DFT results

DFT (r2SCAN) run on La₂ZnIn (#123) finished: resistivity × MFP, worst axis = 22.7 ×10⁻¹⁶ Ω m²